| crystal | space group | system | functional | remark | result |
|---|---|---|---|---|---|
| As1 Ir1 Sb1 | - | (001) slab, thickness: approx. 9 Å, indexing: ordered cell, substitution: P for outermost As | r²SCAN | - | density of states within about 0.2 eV of the Fermi energy 0.422 states/eV per atom |
| Au5 Cu6 Zn1 | #71 | (001) surface plane, 11.8 Å thin film | GGA-PBEsol | doubtful | density of states within about 0.2 eV of the Fermi energy 0.347 states/eV per atom |
| Pd3Cu | Pm-3m | - | GGA-PBEsol | - | density of states within about 0.2 eV of the Fermi energy 0.985 states/eV per atom; VRH shear modulus G 64.77 GPa; Hill-averaged Young's modulus 175.0 GPa; elastic stiffness c11 248.5 GPa; elastic stiffness c12 169.7 GPa; elastic stiffness c44 90.30 GPa |
| BaSrIn | F-43m | (110) surface, 8.6 Å film | r²SCAN | - | density of states within about 0.2 eV of the Fermi energy 1.537 states/eV per atom |
| Au3Ag | P63/mmc | (0001) surface, 9.6 Å film | r2SCAN+rVV10 | doubtful | density of states within about 0.2 eV of the Fermi energy 0.333 states/eV per atom |
| Zr4PtGa | I422 | (100) surface, 6.7 Å film | r²SCAN | - | density of states within about 0.2 eV of the Fermi energy 0.875 states/eV per atom |
| sodium nickel oxide (NaNiO$_2$) | #59 | (100) surface plane, 5.6 Å thin film | GGA-PBEsol | - | density of states within about 0.2 eV of the Fermi energy 0.725 states/eV per atom; spin polarisation near the Fermi level -60.19 %; maximum local spin moment 1.415 μ_B |
| Ga1 Ni2 Ti1 | #123 | (110) surface plane, 8.5 Å thin film | optPBE-vdW | - | density of states within about 0.2 eV of the Fermi energy 0.799 states/eV per atom |